Crystal  Symmetry  Case  Theory  Remark  Result
amorphous Si3N4 slab terminated by F (4.3 per nm²) and NH (4.3 per nm²)  -  reaction HfCp(NMe2)3 → Hf(C5H5)(NMe2)2* + NMe2* (opening one of the surface's Si-N bonds; HfCp(NMe2)3 = (cyclopentadienyl)tris(dimethylamido)hafnium), surface cell area 1.16 nm²  HSE06-D3(BJ)//r2SCAN+rVV10  r2SCAN+rVV10 missed its lab check on barriers; a higher saddle may lie on the way; crowded by its periodic images; its edge-sharing tetrahedra may be unusually reactive; one patch of a glass that a learned potential made; the adsorbed molecule has a nearly broken bond; the saddle covers only part of the step; the slab has a lower form  activation barrier (from the adsorbed state) 0.33 eV
ε-NiIn  No. 191  -  PBEsol + Boltzmann transport  the same calculation in r2SCAN missed its lab check  electron mean free path at 295 K, as ρλ over the phonon-limited resistivity (along a) 13.1 nm; electron mean free path at 295 K, as ρλ over the phonon-limited resistivity (along c) 17.7 nm; current-weighted electron mean free path at 295 K (along a) 16.0 nm; current-weighted electron mean free path at 295 K (along c) 19.0 nm